Computed values

| formula | symmetry | case | method | remark | result |
|---|---|---|---|---|---|
| α-cristobalite SiO2(101) slab with 4.9 single Si–OH groups per square nanometer of surface | - | reaction O-Sn(NMe2)3* + H2O2 → O-Sn(NMe2)2(OOH)* + HNMe2 (co-reactant's ligand exchange; following O-H* + Sn(NMe2)4 → O-Sn(NMe2)3* + HNMe2; the grafted Sn is bonded to one O of the surface), 1.63 nm² supercell | r²SCAN+rVV10 | - | highest occupied level of the slab (before the step, relative to vacuum) -5.10 eV; lowest unoccupied level of the slab (before the step, relative to vacuum) -1.63 eV; change in the cell's outward dipole (at the transition state, from the surface before the step) 0.31 e Å |
| In vacancy near the interface of HfO2 on In-terminated InAs(001) | - | HfO2 on the lower cation-terminated (001) side of InAs, interface 2, site 0.2 Å into the InAs with a coordination shell of 2 As and 3 O | DFT (r2SCAN) | one site in one model; one charge is only metastable; includes a wider rearrangement of the stack; the defect moves or rebonds away from this site; the same calculation in HSE06 missed its lab check | transition level above valence band of InAs (-1/-2) 0.45 eV |
| second transition state in the aqueous cleavage of the In-O bond of [In(OH)3-OSi(OH)3]⁻ (a cluster model of a silicate of In) by H2O2 (keeping its O-O bond) | - | 3 further explicit waters, etchant at 1 mol/L, a path on which the metal first binds the new group; at this point: 2 H transfers | B3LYP-D4/C-PCM | - | magnitude of the imaginary frequency 1106 cm-1 |
| amorphous In-Ga-Zn oxide (In:Ga:Zn = 5:1:3) | - | Zn atom (bonded to 4 O; 3.17 Å from the defect) at interstitial H (charge -1; as a hydroxyl; nearest metals Zn at 2.3 Å, In at 2.6 Å, Ga at 2.8 Å, In at 2.9 Å and Zn at 3.0 Å) | DFT (r2SCAN) | not checked against measurements; a learned potential made the glass; it may ionize in a larger cell; metals trap two of the electrons, and in HSE06 such forms are almost never as stable as charge +1; without the cell's charged background, about 0.2 eV higher per unit of positive charge; with the core hole its sign may differ | initial-state Zn 1s binding-energy shift (relative to its element's mean in the defect-free film) -0.45 eV; initial-state Zn 1s binding-energy shift (relative to the same atom without the defect) -0.19 eV |
| Zn single atom + V_S(top) in free-standing 1T-PtS2 monolayer | - | adsorbed from above, 47-atom sheet supercell | HSE06+rVV10 on r²SCAN+rVV10 geometries | - | highest filled level relative to the vacuum (on the atom's side) -6.15 eV; lowest empty level relative to the vacuum (on the atom's side) -4.93 eV |
| ScAl | Pm-3m | platinum diffusion via vacancies, Al-site substitutional–vacancy pair, vacancy also on the Al site | RPBE on r²SCAN geometries | not checked against measurements; the whole cell distorts, so it may depend on the cell's size; an upper bound; activation energies built on it missed their lab check | migration barrier (in all three dimensions) 2.49 eV; top of the highest hop in which the guest moves (above the lowest guest-vacancy pair) 2.05 eV |
| adsorbed AlH(CH3) on the mixed Al/Ni-terminated (110) surface of NiAl with an ethylcyclopentadienyl (EtCp) precoverage of 3.0 per nm² | - | surface cell area 1.64 nm² | rev-vdW-DF2 | an adsorbed state may be short-lived | shortest bond from adsorbate Al to surface Ni 2.33 Å; shortest bond from adsorbate Al to surface Al 2.74 Å; shortest bond from adsorbate H to surface Ni 1.55 Å; Al-C bond length within the adsorbate 1.98 Å; C-H bond length within the adsorbate 1.10 Å; Al-H bond length within the adsorbate 1.87 Å |
| wurtzite gallium mononitride | P63mc | (Mn(Ga)–O(N)) defect complex, charge +1, spin 2, about Cs symmetry, nucleus: O with 3 Ga at 1.99 to 2.00 Å and 1 Mn at 2.15 Å, part of the defect, 2.15 Å from the atom with the most spin | hybrid DFT (HSE06) | - | principal ¹⁷O hyperfine value (smallest in size) -9.76 MHz; principal ¹⁷O hyperfine value (middle in size) -10.8 MHz; principal ¹⁷O hyperfine value (largest in size) -15.8 MHz; core-polarization part of the isotropic ¹⁷O hyperfine coupling 1.69 MHz |